First-principles data

| Crystal | Space group | Case | Functional | Remark | Result |
|---|---|---|---|---|---|
| gaseous Fe(OH) | - | name: hydroxoiron | G0W0@ωB97X-D3(BJ)//ωB97X-D3(BJ) | not checked against measurements; a ground state's spin is unsure | vertical ionization energy from occupied level 13 (counted from the HOMO, degenerate levels as one) 29.7 eV |
| AlTi | P4/mmm, tetragonal | isolated [100] wire in vacuum, 1.28 nm in diameter,, indexed to the four-atom unit cell, 32 atoms per translational repeat, i.e. Al16Ti16 | DFT (r2SCAN) | magnetic here, unlike the bulk, perhaps spuriously | average bond length change upon relaxation from the ideal cut -1.1 %; maximum wire width measured from nucleus to nucleus 11.5 Å |
| a shorted capacitor of polar (Pca21) Hf0.5Zr0.5O2 (001) between Si-ended CoSi2(001) electrodes | - | 8 cation planes thick, ordered alloy, fluorite-type CoSi2 strained to fit the film, abrupt single-domain model, polarization counted from cubic fluorite, with 1/2 O removed and 1/2 F added for each outermost cation at its top interface | PBEsol with a finer k-mesh on r²SCAN+rVV10 geometries | not checked against measurements; the electrode is strained by up to 5.1% | energy difference between polarization states (up minus down) -0.12 J/m^2 |
| Ga on Si's site near the interface of SiO2 on the polar faces of GaN | - | 5.9 Å into the amorphous SiO2 from interface 1, the Ga face, (0001), of GaN against SiO2, at a site bonded to 4 O | hybrid DFT (HSE06) | one site in one model; this method missed its lab check | isotropic O-17 hyperfine coupling constant of the atom with the largest spin density, charge state 0 -43.0 MHz |
| a free-standing (100) film of 6 cation layers cut from polar orthorhombic (Pca21) Hf0.5Zr0.5O2 | - | polar axis c, Hf and Zr in alternate planes, 1×2 cell, bare, doped with 1 Ca for Hf and 1 O vacancy per 51 Å² cell, dopants in the outermost cation layer at the face with the lower vacuum level before doping | r²SCAN+rVV10 | not checked against measurements | mean bond-vector displacement upon doping in cation plane 1, counted from the undoped film's higher-vacuum-level face 0.01 Å; mean bond-vector displacement upon doping in cation plane 2, counted from the undoped film's higher-vacuum-level face 0.02 Å; mean bond-vector displacement upon doping in cation plane 3, counted from the undoped film's higher-vacuum-level face 0.04 Å; mean bond-vector displacement upon doping in cation plane 4, counted from the undoped film's higher-vacuum-level face 0.12 Å; mean bond-vector displacement upon doping in cation plane 5, counted from the undoped film's higher-vacuum-level face 0.38 Å; mean bond-vector displacement upon doping in cation plane 6, counted from the undoped film's higher-vacuum-level face 0.77 Å |
| HfO2 (polar orthorhombic, No. 29) doped with Ba and Ta on 3.12% and 6.25% of the cation sites respectively | - | zero stress, one Hf29Ta2BaO64 SQS supercell, coherent switching, oxygen moving across the cation planes, Pbcm pathway | DFT-LDA | the same calculation in r2SCAN+rVV10 missed its lab check; real films switch at far lower fields | theoretical intrinsic coercivity from the steepest slope of the polarization-reversal path, forward 19.0 MV/cm; Ec,int from the path's maximum slope, backward direction 19.0 MV/cm |
| AlNi | Pm-3m, cubic | adsorbed F* on the (110) facet, stepped (5 4 -1) surface without reconstruction, 10.5 Å terraces, step edges parallel to [1-11], one F for every 9.9 Å of step, at the terrace center and 2-fold coordinated by terrace Al | DFT (PBEsol) | - | z − z(unrelaxed terrace) 1.54 Å; shortest F-Al interatomic distance 1.90 Å |
| non-crystalline In–Ga–Zn oxide with [In]:[Ga]:[Zn] = 3:1:2 | - | O atom (bonded to 3 In and 1 Zn; 2.93 Å from the defect) at an O vacancy with one H 4.0 Å away (charge -1; as H on metal; the missing O was bonded to 2 In and 2 Zn; the metals nearest to the vacant site are In at 1.3 Å, In at 1.7 Å, In at 2.8 Å, Zn at 3.8 Å and Ga at 3.8 Å) | LAK on r²SCAN geometries | such values missed their lab check; a learned potential made the glass; metals trap two of the electrons, and in HSE06 such forms are almost never as stable as charge +1 | ¹⁷O C_Q 0.97 MHz |
| hydroxylated (101) face of α-cristobalite SiO2 with 4.9 OH nm⁻² present as single silanols | - | loss peak (mostly the bend of OH bonded to In and Si) in the infrared difference spectrum (after less before, reacting groups only, field normal to the surface, 20 cm-1 line width) of the step In-O-H* + HfCl4 → In-O-HfCl3* + HCl (earlier: InMe3 binds at O-H and loses Me as CH4, then H2O replaces the grafted group's Me with OH, releasing CH4 (twice)), lateral cell size 1.6 nm² | r²SCAN+rVV10 | such values missed their lab check in r2SCAN+rVV10; the product may have lower forms | harmonic vibrational frequency 1112 cm⁻¹ |
| N diffusion along the coincidence interface of Mo(110) with N-terminated TiN(111) | - | coincidence-site match of 14:13 surface cells, θ = 0.8°, TiN strain 0.2%, -2.7% | DFT (PBEsol) | the same calculation in r2SCAN missed its lab check; an idealized interface | activation enthalpy of diffusion in the [-111] direction, including any defect formation enthalpy 2.12 eV; activation enthalpy of diffusion in the [1-12] direction, including any defect formation enthalpy 2.12 eV; minimum activation energy over directions, referenced to bulk diffusion 1.33 eV; lowest grain-boundary diffusion activation energy relative to bulk, including the segregation energy -0.37 eV |
| ZrO2 (polar orthorhombic, No. 29) doped with Ba and Ta on 6.25% and 12.5% of the cation sites respectively | - | σ = 0, Zr26Ta4Ba2O64 SQS (one configuration), homogeneous P reversal through P4_2/nmc | DFT-LDA | the same calculation in r2SCAN+rVV10 missed its lab check; real films switch at far lower fields | theoretical intrinsic coercivity from the steepest slope of the polarization-reversal path, forward 11.7 MV/cm; Ec,int from the path's maximum slope, backward direction 11.5 MV/cm |
| the reaction 5 TiCl4(g) + 13 SiH3N(CH3)2(g) → Ti5Si3(s) + 13 CH3NCH2(g) + 10 SiCl2(g) + 26 H2(g) | - | - | r²SCAN+rVV10//rev-vdW-DF2 | this method missed its lab check, putting depositions too far uphill | reaction energy without zero-point or thermal corrections 40.16 eV; Gibbs free energy of reaction at 200 °C and 1 bar partial pressure of each gas 17.35 eV; Gibbs free energy of reaction at 300 °C and 1 bar partial pressure of each gas 13.33 eV; Gibbs free energy of reaction at 400 °C and 1 bar partial pressure of each gas 9.27 eV |
| BH2Cl adsorbed on Rh(100) | - | - | detailed balance with unit sticking on RPBE//rev-vdW-DF2 | the same calculation in rev-vdW-DF2 missed its lab check on binding energies; some starts fell apart, so it may be short-lived | log10 of the rate constant for desorption in s⁻¹ at 200 °C 3.3; log10 of the rate constant for desorption in s⁻¹ at 300 °C 5.6; log10 of the rate constant for desorption in s⁻¹ at 400 °C 7.2 |
| hydroxylated (-111) surface of monoclinic HfO2 with 2.3 terminal OH/nm² and 2.3 bridging OH/nm² | - | band of the Si-H stretch of SiH bonded to Hf and two O (one mode per cell) at the reacting site after the step O-H* + SiH3(NSi2H6) → O-SiH3* + disilazane, lateral cell size 1.3 nm² | r²SCAN+rVV10 | such values missed their lab check in r2SCAN+rVV10; the product may have lower forms | harmonic vibrational frequency 2196 cm⁻¹; anharmonic frequency (Morse estimate) 2115 cm⁻¹; ω_harm (D in place of H) 1582 cm⁻¹ |
| Pd on Ta's site in amorphous Ta50C25N25 | - | mean over sites | DFT (r2SCAN) | a learned potential made the glass | Bader partial charge of palladium -0.28 e; atoms-in-molecules (AIM) volume of Pd 17.0 Å3; m_Pd 0 Bohr magnetons; dNN of Pd 2.15 Å |
| (10-10) surface of AlN with one NH2 group bound to each outermost aluminum atom and one hydrogen atom to each outermost nitrogen atom | - | Cl atom (in Cl3Si; bonded to Si; Cl-Si 2.21 Å) of the adsorbed product of the step N-H* + SiCl4 → N-SiCl3* + HCl, areal coverage of 1.08 per square nanometer | r²SCAN ΔSCF on r²SCAN+rVV10 geometries | not checked against measurements; the product may have lower forms | Cl 2p3/2 XPS chemical shift referenced to the Cl atom bonded to Si in the free SiCl4 molecule -4.61 eV; initial-state contribution to the Cl 2p3/2 core-level shift relative to Cl bonded to Si in gas-phase SiCl4 -3.36 eV; electronic relaxation part of the chlorine 2p3/2 XPS shift, referenced to Cl attached to Si in SiCl4 vapour -1.25 eV |
| Si2Ta | P6_222, hexagonal | Mn substituting for Ta at the (0001) stacking fault, 1/6[2-1-10] translation across the fault plane | DFT (r2SCAN) | not checked against measurements | segregation energy at the site closest to the fault plane (negative = bound) 0.353 eV; E_seg at the most stable site near the fault, negative for binding -0.116 eV; change in fault energy per 1% of sites, estimated for a dilute random solid solution -0.1 mJ/m² |
| α-Al2O3 | - | hafnium-on-aluminum substitution next to a zirconium-on-aluminum substitution, most stable configuration of each charge state | hybrid DFT (HSE06) | not checked against measurements | relaxation volume ΔV_rel of the +1 charge state, Fermi energy at the valence band edge 21.7 Å3; relaxation volume in charge state +1 with the Fermi level at the conduction band minimum 29.9 Å3 |
| amorphous InZnO_x (In/Zn = 1/2) | - | In atom (bonded to 5 O; to 6 O without the defect; 2.79 Å from the defect) at an O vacancy holding one H (charge -1; as H on metal; the missing O was bonded to 3 In and 2 Zn; nearest metals In at 1.8 Å, Zn at 2.1 Å, In at 2.3 Å, In at 2.8 Å and Zn at 2.9 Å) | DFT (r2SCAN) | such values missed their lab check, which had only other elements; a learned potential made the glass; it may ionize in a larger cell; metals trap two of the electrons, and in HSE06 such forms are almost never as stable as charge +1; the sign means little, as η is near 1 | ¹¹⁵In quadrupolar coupling constant C_Q -191 MHz; η (EFG) 0.94 |
| a Si dangling bond (backed by three C) near the interface of SiO2 on 4H-SiC(1-100) | - | 0.2 Å into the 4H-SiC from interface 1, total charge 0, reaction: Si• + HF → Si-F + H | hybrid DFT (HSE06) | one path at one site in one model; the released atom ends up bonded, not free; a higher saddle may be missing; not checked against measurements | activation barrier in the forward direction 0.87 eV |
| ordered GeSe0.75S0.25 | P-1, triclinic | cobalt interstitial, ordered phase of the alloy | r²SCAN+rVV10 with HSE06 band edges | a lower state may be missing; a further charge may be stable | lowest thermodynamically stable charge state -1 e |
| gaseous SiI(OMe)2 | - | name: iododimethoxosilicon | G0W0@ωB97X-D3(BJ)//ωB97X-D3(BJ) | not checked against measurements | vertical ionization energy from occupied level 19 (counted from the HOMO, degenerate levels as one) 22.7 eV; vertical ionization energy from occupied level 20 (counted from the HOMO, degenerate levels as one) 23.2 eV; vertical ionization energy from occupied level 21 (counted from the HOMO, degenerate levels as one) 31.4 eV; vertical ionization energy from occupied level 22 (counted from the HOMO, degenerate levels as one) 31.9 eV |
| reaction Si2H6* + Cl* → SiH3SiH2* + HCl* on Si-terminated MnP-type RhSi(011) (axes b < a < c) precovered with 8.8 Cl per nm² | - | simulation cell of 1.58 nm² in the surface plane | optB88-vdW//rev-vdW-DF2 | the same calculation in rev-vdW-DF2 missed its lab check on clean surfaces' barriers; an adsorbed state may be short-lived; a lower minimum lies just before the saddle; DFT didn't follow the whole path | activation barrier from reactants adsorbed at infinite separation 0.97 eV |
| amorphous InZnO_x (In/Zn = 1/3) | - | O atom (bonded to 3 In and 1 Zn; 2.89 Å from the defect) at an O vacancy (charge +2; the missing O was bonded to 2 In and 2 Zn; nearest metals Zn at 2.3 Å, Zn at 2.4 Å, In at 2.5 Å, In at 2.6 Å and Zn at 2.9 Å) | LAK on r²SCAN geometries | such values missed their lab check; a learned potential made the glass | ¹⁷O C_Q 2.99 MHz |
| monoclinic O2Zr | - | germanium-on-zirconium substitution next to a hafnium-on-zirconium substitution, charge +1, spin 1/2, about C1 symmetry, nucleus: O with 1 Ge at 1.92 Å, 1 Hf at 2.26 Å and 2 Zr at 2.28 to 2.79 Å, 2.46 Å from the atom with the most spin | hybrid DFT (HSE06) | - | integrated p spin density inside the atomic PAW sphere 0.088 electrons |
| 3C-CSi | F-43m, cubic | gold-on-silicon substitution, most stable configuration of each charge state | hybrid DFT (HSE06) | the spin is unsure; it may have changed its form; not checked against measurements | ΔE_form (+1% strain, uniaxial stress ∥ [110], q = -1, EF at VBM, most stable orientation) -196 meV |
| reaction of Mo(NH2)F5 with NH3 to form Mo(NH2)2F4 and HF in the gas phase | - | - | ωB97X-D3(BJ) | - | ΔS‡ (298 K, 1 bar, singlet path, vs. separated reactants) -166.6 J/(mol K); zero-point vibrational energy contribution to the enthalpy of activation from separated reactants along the singlet path 6.2 kJ mol⁻¹ |
| porous organosilicate glass (SiCOH) with two methyl groups to three Si (modelled as Si27C18O45H54) | - | one NO molecule | r²SCAN on r²SCAN+rVV10 geometries | not checked against measurements; the glass is a bond-switching model; the search can miss sites where the gas takes an electron or reacts; in some cells the top is approximate, as no saddle converged, or a lower path may be missing | energy barrier for permeation from the gas phase to the highest saddle point on the most favourable path through the glass, median across 5 simulation cells -0.04 eV; median of ETS − E_min for diffusion over 5 cells (TS: highest point of the easiest path through the glass, min: lowest-energy site) 0.06 eV |
| an O dangling bond (backed by three Hf) near the interface of amorphous HfO2 on monolayer WS2 | - | 1.8 Å into the amorphous HfO2 from interface 1, total charge 0, reaction: O-H + H′2 → O-H′ + HH′ | RPBE | one path at one site in one model; an end point may not be fully relaxed; more than one step, with one saddle converged; not checked against measurements | activation barrier in the forward direction 1.08 eV |
| bond-breaking step (CH3)2NNH2* → CH3N(CH2)NH2* + hydrogen adatom on iridium (111) with a preadsorbed CO density of 7.8 nm⁻² | - | simulation cell of 1.03 nm² in the surface plane | optB88-vdW//rev-vdW-DF2 | the same calculation in rev-vdW-DF2 missed its lab check on clean surfaces' barriers; the layer rearranges into a higher form than its reference, and a lower one may exist | energy barrier for the surface reaction from the adsorbed initial state 1.24 eV; ETS(covered) − ETS(clean), both relative to the gas phase 1.12 eV |
| zinc-blende Ge0.5Si0.5 | - | oxygen-on-germanium substitution, ordered supercell, q = -1, 1 unpaired electron, off-site O (interstitial–vacancy-like) | hybrid DFT (HSE06) | from a small supercell, whose images affect the defect strongly | minimum principal value of the onsite force-constant tensor Φii of the oxygen atom 2.5 eV/Å²; middle eigenvalue of the on-site force-constant matrix of O 5.0 eV/Å²; on-site force constant of O along the stiffest direction 38.5 eV/Å² |
| B3-type Zn0.67Mg0.33O:Ge with cation-site occupancies of 4.17% Ge and 4.17% compensating vacancies | - | zero stress, one Zn28Mg16Ge2O48 special quasirandom structure (SQS) | r²SCAN+rVV10 | not checked against measurements | unit-cell dimension a 4.550 Å |